Calculations on Cl on F's site in C13H8AgF3N2O3S2 (space group P-1) (site 2i at 0.33 0.92 0.91, in equilibrium with the phases into which the crystal would decompose) with r2SCAN+rVV10 with HSE06 band edges yield a formation energy ΔEf with the Fermi level at the center of the bandgap of 0.58 eV. Calculations on Ba4IrAuBr2 (space group #10) with r2SCAN+rVV10 yield a modulus of the gold nuclear quadrupole coupling e²Qq/h of 173 MHz and a highest ν_NQR(Au) of 99.5 MHz.